First-principles data

Task: estimate the DFT-PBEsol result for Nb2VRh (P4/mmm).
Answer: density of states within about 0.2 eV of the Fermi level 0.886 states/eV per atom and mean Fermi velocity 2.949 10⁵ m/s

Task: estimate the PET-OMat-S (machine-learned potential) result for W3RhAl4 (Cmmm) (remark: without LO-TO splitting).
Answer: highest zone-center phonon frequency 371 cm⁻¹

Q: What does rSCAN give for Al3B4N7 (R3m)?
A: The mean electron effective mass is 0.42 electron masses.

Q: What does hybrid DFT (HSE06) give for BaLa (Cmmm) (remark: without LO-TO splitting)?
A: The highest zone-center phonon frequency is 72 cm⁻¹.

Task: estimate the DD-RSH-CAM+SOC result for NaLi2BiI6 (R3) (under biaxial strain of +3% in the (0001) plane).
Answer: calculated band gap 2.9 eV

Q: What does DFT (r2SCAN) give for Pb4SSe2Te (Pmm2)?
A: The hole mass (harmonic mean over directions) is 0.170 m_e.

Task: estimate the DFT-PBEsol result for YBiO2S (P3m1) (with the lattice vectors of LaBiO2S).
Answer: mean distance to the nearest neighbour 2.438 Å and mean distance from the Y site to its 4 nearest neighbours 2.345 Å

Task: estimate the DFT (r2SCAN) result for ZnMg3S3Se (R3m).
Answer: lowest optical phonon at the zone centre (negative if imaginary) 44.53 cm⁻¹, mean electronic relative permittivity 4.288, long-wavelength refractive index (mean over directions) 2.071 and birefringence (extraordinary less ordinary index) -0.027